Simulation summary

Calculations on bromine replacing sulfur (site 2 of 3) in barium tin sulfide Ba2Sn3S8 (C2/m) (site fraction 1/16) with PBEsol+D3 (remark: doubtful: it includes the strain energy of another functional's geometry) yield a ΔE_sub of -0.6 eV. With r2SCAN, we obtain for calcium replacing potassium in potassium copper bismuth sulfide KCuBi2S4 (P2_1) (site fraction 1/4) (remark: doubtful) a ΔE_sub of -0.6 eV. With PET-OMat-S (machine-learned potential), we obtain for yttrium replacing lanthanum in LaRhBN (P4/nmm) (site fraction 1/8) a ΔE_sub of -0.1 eV. Calculations on Pb substituting for Ta in A15 Ta3Au (Pm-3n) (1 in 24) with PET-OMAD-S (machine-learned potential) yield a ΔE_sub of 1.5 eV. With TM, we obtain for rhenium replacing niobium in NbS (niobium monosulfide) (P3m1) (site fraction 1/18) (remark: doubtful: it includes the strain energy of another functional's geometry) a ΔE_sub of 3.0 eV. With PBEsol, we obtain for phosphorus replacing sulfur (site 1 of 2) in ordered ScSe0.25S0.75 (Cmmm) (site fraction 1/12) a ΔE_sub of 0.6 eV. Calculations on chlorine replacing sulfur in HfSn3S2Se6 (P2/m) (site fraction 1/4) with HSE06+D3(BJ) (remark: doubtful: it includes the strain energy of another functional's geometry) yield a ΔE_sub of -0.3 eV. With r2SCAN, we obtain for Zn substituting for Pd (11-fold site) in NbPd5Al (P4/mmm) (1 in 20) a ΔE_sub of 1.7 eV. With SevenNet-l3i5 (machine-learned potential), we obtain for Al substituting for Hf in 1T-HfTe2 (P-3m1) (1 in 9) (remark: doubtful: it includes the strain energy of another functional's geometry) a ΔE_sub of 1.5 eV. Calculations on arsenic replacing sulfur (site 1 of 2) in BaCu2SnS4 (CBTS) (P3_121) (site fraction 1/12) with r2SCAN+D3(BJ) yield a ΔE_sub of 2.0 eV. With mBEEF, we obtain for Te substituting for Se (site 1 of 5) in Mg2Cd4SSe5 (Pm) (1 in 10) (remark: doubtful: it includes the strain energy of another functional's geometry) a ΔE_sub of 0.6 eV. With PET-OMat-S (machine-learned potential), we obtain for antimony replacing tellurium (site 3 of 4) in Cd2ZnSeTe2 (P3m1) (site fraction 1/16) a ΔE_sub of 1.4 eV. With PBEsol, we obtain for Sn substituting for Al (next to 4 As) in Ga5Al2As6Sb (R3m) (1 in 6) (remark: doubtful: it relaxed to a cell whose proportions differ from the given one's by over 8%) a ΔE_sub of 1.4 eV. Calculations on platinum replacing silver (next to 11 Ag and 1 As) in silver arsenide Ag8As (I4/mmm) (site fraction 1/24) with HSE06 (remark: doubtful: it includes the strain energy of another functional's geometry) yield a ΔE_sub of -0.4 eV. Calculations on phosphorus replacing selenium (site 4 of 4) in InGa2TeSe2 (P1) (site fraction 1/12) with rVV10 yield a ΔE_sub of 1.1 eV. With MS-PBEl, we obtain for magnesium replacing indium (site 2 of 5) in In5GaP4Sb2 (Cm) (site fraction 1/15) (remark: doubtful: it includes the strain energy of another functional's geometry) a ΔE_sub of -0.2 eV.